Simulation summary

Compound & Symmetry & System & experimental value & Theory & Remark & Result \\
\hline
Ca4BiTe2Br & I4/mmm & (100) surface, 15.7 Å film & - & GAM & - & calculated lowest direct band-gap energy E$_{dir}$ 1.128 eV \\
Zn$_{5}$Co$_{2}$La(0 1 0) & Immm, orthorhombic & 10.8 Å film & - & HSE12s & - & calculated electronic band gap 0.00 eV \\
MoTa$_{3}$C$_{2}$ & P3m1, trigonal & point defect Mo$_{\mathrm{Ta}}^{×}$ (site 1 of 3), 24-atom cell & - & r²SCAN & - & electronic density of states near the Fermi level (within about 0.4 eV) 0.357 states/eV per atom \\
Al$_{6}$RhNi$_{2}$Co$_{2}$Ru & Pmm2, orthorhombic & - & - & SCAN & - & electronic density of states near the Fermi level (within about 0.4 eV) 0.296 states/eV per atom; spin polarisation in the vicinity of the Fermi level 13.76 %; max. atomic spin moment m$_{s}$ 0.999 μ_B \\
MnK$_{2}$H$_{6}$(1 1 0) & Fm$\bar{3}$m, cubic & 11.4 Å film & - & r²SCAN & - & net spin moment 0.33 μB per atom \\
FeSi2 & Cmce & - & formation enthalpy = -0.28042 eV/atom & MS-B86bl & - & formation energy -0.35 eV atom⁻¹ \\
hexagonal SnTi$_{3}$ & - & point defect Ge$_{\mathrm{Sn}}$, 1 in 6 & - & r²SCAN & - & lattice parameter a 5.852 Å; cell length c 4.727 Å; mean distance between the dopant and its 12 nearest neighbours 2.856 Å; ΔV$_{atom}$/V$_{atom}$ -1.718 % \\
Ti$_{3}$ZrN$_{2}$ & Amm2, orthorhombic & - & - & r²SCAN & - & electronic density of states near the Fermi level (within about 0.2 eV) 0.456 states/eV per atom \\
Cu$_{2}$CaBaSi$_{2}$ & P$\bar{3}$m1, trigonal & - & - & r²SCAN & - & formation energy -0.36 eV atom⁻¹ \\
pyrite-type SnO$_{2}$ & - & - & SnO2 (rutile, P42/mnm): band gap = 3.7 eV (0 K) & r²SCAN+D3(BJ)-ATM & - & calculated widest gap in the density of states around E$_{F}$ 1.651 eV; calculated highest occupied to lowest unoccupied eigenvalue gap 1.651 eV \\
ReMoS$_{4}$ & Pmmn, orthorhombic & atomically thin sheet, 1 layer & - & r²SCAN+rVV10 & doubtful: it includes the strain energy of another functional's geometry & formation energy -0.66 eV atom⁻¹ \\
HfGe2 & C2/c & Sn substituting for Ge (8-fold site), 1 in 20 & - & r²SCAN & - & lattice parameter a 3.808 Å; b 15.08 Å; cell length c 3.766 Å; mean distance between the dopant and its 8 nearest neighbours 2.845 Å; ΔV$_{atom}$/V$_{atom}$ 1.297 % \\
Co$_{4}$ZrHf$_{5}$ & P4/mmm, tetragonal & - & - & PBEsol & - & bulk elastic modulus 150 GPa \\
Ge$_{3}$SeTe$_{2}$ & P3m1, trigonal & - & - & GW (G0W0 from r²SCAN) & - & calculated lowest direct band-gap energy E$_{dir}$ 0.846 eV \\
SiSSe & P21/c & sheet, 1 layer & - & rVV10 & - & electron affinity 3.50 eV \\
ZnBa$_{2}$O$_{3}$ & C2/c, monoclinic & point defect Sc$_{\mathrm{Ba}}$ (site 2 of 2), 1 in 8 & - & r²SCAN-L & - & calculated widest gap in the density of states around E$_{F}$ 2.914 eV; calculated highest occupied to lowest unoccupied eigenvalue gap 0.000 eV \\
CsLi2H6N3 & Cmcm & Ge substituting for N (5-fold site), 1 in 12 & - & r²SCAN & - & substitutional energy 2.39 eV \\
ReMoTiS$_{6}$ & Cm, monoclinic & atomically thin sheet, 2 layers & - & r²SCAN+D3(BJ) & - & vacuum work function 5.61 eV \\
Zn$_{4}$HgMgTe$_{6}$ & Cm, monoclinic & - & - & PET-MAD-S 1.6 (machine-learned potential) & - & Voigt–Reuss–Hill shear modulus 18.74 GPa; aggregate Young's modulus Y (VRH) 49.13 GPa; Poisson's ratio ν$_{H}$ in the Hill approximation 0.311 \\
In2AlAs3 & P63mc & (10-10) surface, 3.6 Å film & - & LDA & - & ionisation energy 5.28 eV \\
Cd4SSe3 & Pmm2 & neutral F interstitial, 32-atom cell, from the pure elements & - & PBEsol & - & E$_{f}$ -1.66 eV \\
TaLa$_{2}$N$_{3}$O(1 0 0) & Immm, orthorhombic & 5.9 Å film & - & HISS & - & ionisation energy 3.42 eV \\
Sc$_{4}$ZnC$_{2}$Bi(11$\bar{2}$0) & P$\bar{6}$m2, hexagonal & 5.0 Å film & - & MACE-MPA-0 (machine-learned potential) & - & specific surface energy 1.28 J/m^2 \\
YIn6 & - & (100) film, about 10 Å thick & - & HSE06 & - & vacuum work function 3.93 eV \\
Hf4NbVGe4 & P4/m & - & - & optB88-vdW & - & electronic density of states near the Fermi level (within about 0.4 eV) 0.568 states/eV per atom \\
EuFCl & P4/nmm & (100) surface, 10.1 Å film & - & PBEsol & - & calculated electronic band gap 0.38 eV \\
V$_{8}$Ta$_{3}$Hf & P3m1, trigonal & - & - & HSE06 & - & electronic density of states near the Fermi level (within about 0.4 eV) 0.987 states/eV per atom \\
WMo$_{3}$SeS$_{7}$ & Cm, monoclinic & - & - & r²SCAN+D3(BJ) & - & mean bond length at the S site for 3-fold coordination 2.403 Å; mean bond length at the Se site for 3-fold coordination 2.516 Å \\
IrY$_{2}$Si$_{2}$(1 0 0) & P4/mbm, tetragonal & 12.9 Å film & - & PBEsol & - & calculated electronic band gap 0.00 eV \\
AgPSe & Pnma & - & - & PET-OMat-S (machine-learned potential) & - & formation energy -0.06 eV atom⁻¹ \\
AuV(1 0 0) & P2$_{1}$/m, monoclinic & 10.9 Å film & - & HSE06 & - & calculated electronic band gap 0.00 eV \\
VTi$_{3}$O$_{8}$(0 1 0) & Immm, orthorhombic & 9.7 Å film & - & rMS-RPBEl & - & ionisation energy 5.94 eV \\